Simulation summary

Crystal & Symmetry & System & measured & Method & Remark & Result \\
\hline
Zn$_2$MnLa & P4/mmm & under uniaxial strain of -3% in the [100] direction & - & DFT-PBEsol & - & net moment 0.79 μB/atom \\
Mn$_3$O$_4$ & Fd$\bar{3}$m & - & Mn3O4 (hausmannite, I41/amd): ordered moment 3.78 μB (for Mn, 29 K, tetrahedral A site) & DFT-r2SCAN & - & density of states within about 0.4 eV of the Fermi level 0.571 states/eV per atom; spin polarisation near the Fermi level 99.95 %; largest spin moment on one atom 3.892 μB \\
Zn2GaIn3O8 & R-3m & -1.2% biaxial strain in the (0001) plane & - & GLLB-SC & - & calculated smallest direct gap 3.354 eV \\
GaN & - & +3% biaxial strain in (11$\bar{2}$0), no Poisson relaxation & unstrained GaN (P63mc): band gap 3.39 eV (bulk) & SCAN & - & calculated band gap 1.67 eV \\
ordered In$_{0.5}$Al$_{1.5}$O$_3$ & R$\bar{3}$ & - & - & r²SCAN+D3(BJ) & - & mean electron mass 0.39 m_e \\
LuRh3B2 & P6/mmm & - & - & DFT-r2SCAN & - & calculated band gap 0.00 eV \\
HfZrO4 & I41/a & +3% biaxial strain in the (001) plane & - & DFT-PBE & - & mean electron mass 0.83 m_e \\
MgNaHBr$_2$ & P2/m & - & - & DFT-PBEsol & - & hole mass (harmonic mean over directions) 1.132 m_e \\
Ni$_2$Co$_3$Ge$_2$Si$_3$ & Cmmm & - & - & DFT (LDA) & doubtful: it includes the strain energy of another functional's geometry & energy of formation -0.38 eV/atom \\
GaNi$_6$Si$_2$ & P$\bar{6}$2m & - & - & DFT (LDA) & - & density of states within about 0.2 eV of the Fermi level 0.558 states/eV per atom \\
cubic TiSrO$_3$ & - & shear strain of +2.25% between the [110] and [001] directions & - & vdW-DF-C09 & - & lowest optical phonon at the zone centre (negative if imaginary) -55.29 cm⁻¹ \\
ordered Mg$_{0.2}$Zn$_{0.8}$S & R3m & - & - & PW91 & - & hole mass (harmonic mean over directions) 0.477 m_e \\